Q: What does DFT (r2SCAN) give for an additional Cl atom in a-Ir45Ta55 (mean across simulation cells, at the energetically most favorable site) (remark: a most stable site has a host atom moved to another place, and a lower one may have been missed; a learned potential made the glass)?
A: The r_min from Cl to the host is 2.43 Å and the number of host atoms coordinating Cl is 5.3.